Crystal	Case	Method	Remark	Energy relative to the separated atoms at R = 0.5 Å [eV]	Energy relative to the separated atoms at R = 0.6 Å [eV]	Energy relative to the separated atoms at R = 0.7 Å [eV]	Energy relative to the separated atoms at R = 0.8 Å [eV]	Energy relative to the separated atoms at R = 0.9 Å [eV]	Energy relative to the separated atoms at R = 1 Å [eV]
isolated system of one neutral argon atom and one neutral scandium atom	lowest electronic state found, relative to the separate atoms	scalar-relativistic r2SCAN	not checked against measurements	849.2	515.5	329.2	206.0	129.9	86.83